Computed values

We ran DFT-PBEsol on Ga$_3$ScO$_6$ (Cm) (constrained to the Ga$_3$AlO$_6$ lattice) and found that its mean distance to the nearest neighbour is 1.843 Å and its mean distance from the Sc site to its 6 nearest neighbours is 2.049 Å.

We ran PBE+D3(BJ) on HfVSSe$_3$ (P3m1) and found that its formation energy is -1.06 eV per atom.